Calculated properties

Task: estimate the RPA@r2SCAN result for Zr$_{2}$ScCo$_{3}$ (Immm, orthorhombic).
Answer: E$_{form}$ -0.22 eV per atom

Task: estimate the mBEEF result for ordered Hf$_{0.5}$Zr$_{0.5}$Sb$_{0.5}$As$_{0.5}$ (P-3m1, trigonal).
Answer: E$_{form}$ -0.96 eV per atom

Q: What does SOGGA give for RuCo2CuNiAl5 (Amm2) (remark: doubtful: it includes the strain energy of another functional's geometry)?
A: The E$_{form}$ is -0.56 eV per atom.

Q: What does DFT (PBEsol) give for Pd5Ni4 (Immm) (spins ferromagnetic)?
A: The E$_{form}$ is 0.04 eV per atom.